## gas-phase ligand exchange Co(tmeda)Cl2 + AlI3 → Co(tmeda)ClI + AlClI2, tmeda: tetramethylethylenediamine
ωB97X-D3(BJ) results
Co-Cl distance (reacting bond in the first reactant): 2.21 Å
Co-Cl Mayer bond order (reacting bond in the first reactant): 0.85
Hirshfeld charge on the Co in the first reactant: 0.26 e
Al-I distance (reacting bond in the second reactant): 2.43 Å
Al-I Mayer bond order (reacting bond in the second reactant): 1.29
Hirshfeld charge on the Al in the second reactant: 0.35 e

## the reactant complex of the gas-phase ligand exchange Co(tmeda)Cl2 + Zn(C2H5)2 → Co(tmeda)(C2H5)Cl + Zn(C2H5)Cl, quartet; tmeda: tetramethylethylenediamine
ωB97X-D3(BJ) results
Co-Cl distance (bond that the reaction breaks): 2.22 Å
Co-Cl Mayer bond order (bond that the reaction breaks): 0.80
Zn-C distance (bond that the reaction breaks): 1.98 Å
Zn-C Mayer bond order (bond that the reaction breaks): 0.91
Co-C distance (bond that the reaction forms): 3.42 Å
Co-C Mayer bond order (bond that the reaction forms): 0.04

## the transition state of the gas-phase ligand exchange CoCl2 + Si2H6 → CoHCl + SiH3SiH2Cl, quartet path
ωB97X-D3(BJ) results
Co-Cl distance (breaking bond): 2.34 Å
Co-Cl Mayer bond order (breaking bond): 0.50
Si-H distance (breaking bond): 1.77 Å
Si-H Mayer bond order (breaking bond): 0.44
Co-H distance (forming bond): 1.67 Å
Co-H Mayer bond order (forming bond): 0.48

## exchange reaction CoCl2(g) + Zn(C2H5)2(g) → Co(C2H5)Cl(g) + Zn(C2H5)Cl(g)
ωB97X-D3(BJ) results
Co-Cl distance (reacting bond in the first reactant): 2.09 Å
Co-Cl Mayer bond order (reacting bond in the first reactant): 1.13
Hirshfeld charge on the Co in the first reactant: 0.44 e
Zn-C distance (reacting bond in the second reactant): 1.96 Å
Zn-C Mayer bond order (reacting bond in the second reactant): 0.97
Hirshfeld charge on the Zn in the second reactant: 0.48 e